Simulation summary

rhombohedral La4Zr3O12 in R-3, rhombohedral was studied in DFT (PBE), where its density equals 6.352 g/cm³, its mean distance to the nearest neighbour equals 2.158 Å, its lattice constant a equals 5.858 Å, its lattice constant c equals 26.95 Å and its mean distance from the Zr site to its 6 nearest neighbours equals 2.120 Å.
As measured, ZnS (P63mc) has a density of 4.099 g/cm³ (6H) and a = 3.82, c = 18.72 Å (6H). 6H-zinc sulfide (started as P63mc) was studied in r2SCAN meta-GGA, where its density equals 4.133 g/cm³, its mean distance to the nearest neighbour equals 2.333 Å, its lattice constant a equals 3.809 Å, its lattice constant c equals 18.69 Å and its shortest distance from Zn to another atom equals 2.333 Å.
orthorhombic BaPbSn2O6 in Amm2, orthorhombic was studied in DFT (PBE), where its density equals 7.831 g/cm³, its mean distance to the nearest neighbour equals 2.183 Å, its lattice constant a equals 8.297 Å, its lattice constant b equals 5.867 Å, its lattice constant c equals 5.906 Å and its mean distance from the Sn site to its 6 nearest neighbours equals 2.082 Å.
Within DFT (PBE), CaMnO2 in R-3m (remark: not the ground state) is found to have a density of 4.204 g/cm³, a mean distance to the nearest neighbour of 2.303 Å, a lattice constant a of 3.311 Å, a lattice constant c of 15.85 Å and a mean distance from the Ca site to its 6 nearest neighbours of 2.368 Å.
Within DFT (PBEsol), tetragonal AgH2N in I-4, tetragonal is found to have a density of 4.713 g/cm³, a mean distance to the nearest neighbour of 1.356 Å, a lattice constant a of 5.141 Å, a lattice constant c of 13.21 Å and a mean distance from the Ag site to its first shell of neighbours of 2.716 Å.
Within DFT (PBEsol), cubic PbSrRu2O6 in Fm-3m, cubic is found to have a density of 8.180 g/cm³, a mean distance to the nearest neighbour of 2.122 Å, a lattice constant a of 7.838 Å and a mean distance from the Pb site to its 12 nearest neighbours of 2.771 Å.
Within r2SCAN meta-GGA, trigonal In2NSb in P3m1, trigonal is found to have a density of 6.536 g/cm³, a mean distance to the nearest neighbour of 2.411 Å, a lattice constant a of 3.392 Å, a lattice constant c of 27.95 Å and a mean distance from the N site to its 4 nearest neighbours of 2.138 Å.
trigonal NaAgBr2 in P3m1, trigonal was studied in r2SCAN meta-GGA, where its density equals 4.800 g/cm³, its mean distance to the nearest neighbour equals 2.920 Å, its lattice constant a equals 4.164 Å, its lattice constant c equals 20.09 Å and its mean distance from the Br site to its 6 nearest neighbours equals 2.930 Å.
Within DFT (PBE), orthorhombic ordered Zr0.25Hf0.75O2 in C222, orthorhombic is found to have a density of 7.326 g/cm³, a mean distance to the nearest neighbour of 2.068 Å, a lattice constant a of 5.674 Å, a lattice constant b of 10.63 Å, a lattice constant c of 5.674 Å and a mean distance from the Hf site to its 6 nearest neighbours of 2.091 Å.
Within DFT (PBE), tetragonal Mn2FePt in P4/mmm, tetragonal is found to have a density of 11.48 g/cm³, a mean distance to the nearest neighbour of 2.544 Å, a lattice constant a of 2.845 Å, a lattice constant c of 12.89 Å and a mean distance from the Pt site to its 8 nearest neighbours of 2.707 Å.
tetragonal IrCoAl2 in I4/mmm, tetragonal was studied in DFT (PBEsol), where its density equals 10.12 g/cm³, its mean distance to the nearest neighbour equals 2.530 Å, its lattice constant a equals 4.131 Å, its lattice constant c equals 11.74 Å and its mean distance from the Ir site to its 8 nearest neighbours equals 2.533 Å.
orthorhombic CaAl2HfO6 in Pmma, orthorhombic (Pmma order with 67% unlike pairs) was studied in DFT (PBEsol), where its density equals 6.250 g/cm³, its mean distance to the nearest neighbour equals 1.935 Å, its lattice constant a equals 7.338 Å, its lattice constant b equals 5.181 Å and its lattice constant c equals 5.152 Å.
cubic Cs2AuGaCl6 in Fm-3m, cubic was studied in DFT (PBEsol), where its density equals 4.731 g/cm³, its mean distance to the nearest neighbour equals 2.678 Å, its lattice constant a equals 10.15 Å and its mean distance from the Au site to its 6 nearest neighbours equals 2.656 Å.
Within DFT (PBEsol), trigonal ordered Al0.5Ga0.5N in P3m1, trigonal is found to have a density of 4.737 g/cm³, a mean distance to the nearest neighbour of 1.909 Å, a lattice constant a of 3.147 Å, a lattice constant c of 5.098 Å and a mean distance from the Al site to its 4 nearest neighbours of 1.904 Å.
trigonal ordered Ga0.5In0.5Sb in P3m1, trigonal was studied in DFT-LDA, where its density equals 5.788 g/cm³, its mean distance to the nearest neighbour equals 2.673 Å, its lattice constant a equals 4.410 Å, its lattice constant c equals 7.293 Å and its mean distance from the In site to its 4 nearest neighbours equals 2.762 Å.
monoclinic InB7N8 in Cm, monoclinic was studied in r²SCAN+D3(BJ), where its density equals 2.819 g/cm³, its mean distance to the nearest neighbour equals 1.488 Å, its lattice constant a equals 16.32 Å, its lattice constant b equals 2.531 Å, its lattice constant c equals 8.687 Å and its β of the conventional cell equals 96.58 °.